## bilayer Nb3GeTe6
r2SCAN+rVV10 results
remark: this method failed a lab check: work of separation
work of adhesion (W_ad): 0.36 J/m²

## tetragonal MnPt(110)/hexagonal ZnS(10-10) [4H polytype] interface
r2SCAN+rVV10 results
remark: this method failed a lab check: work of separation
ideal work of separation (W_sep): 1.52 J/m²

## tetragonal AgInSe2(101)/cubic Si(110) interface
r2SCAN+rVV10 results
ideal work of separation (W_sep): 1.69 J/m²
smallest cross-interface atomic separation: 2.29 Å
interface dipole: 0.15 eV

## film of Al(111) on fluorite-structured CaF2(110)
r2SCAN+rVV10 results
remark: this method failed a lab check: a work of adhesion's change between two substrates
separation work: 0.43 J/m²
adhesion work (no more than twice the surface energy of the metal): 0.43 J/m²
contact angle (CA): 126 °

## Fddd Sc2S3(001) on P21/c Ba2TiO4(10-1)
r2SCAN+rVV10 results
ideal work of separation (W_sep): 1.37 J/m²
smallest cross-interface atomic separation: 1.99 Å
interface dipole: 1.54 eV

## Fm-3m Ca(111) on P63/mmc Ti2AlC(0001)
r2SCAN+rVV10 results
ideal work of separation (W_sep): 2.11 J/m²
smallest cross-interface atomic separation: 3.04 Å
contact potential difference Φ(Ca) − Φ(Ti2AlC): -1.82 eV

## film of Ag(111) on zircon-structured ScPO4(100)
r2SCAN+rVV10 results
remark: this method failed a lab check: a work of adhesion's change between two substrates
separation work: 0.52 J/m²
adhesion work (no more than twice the surface energy of the metal): 0.52 J/m²
contact angle (CA): 125 °

## hexagonal Ti2AlC(0001)/orthorhombic NdScO3(100) interface
r2SCAN+rVV10 results
remark: this method failed a lab check: work of separation
ideal work of separation (W_sep): 2.44 J/m²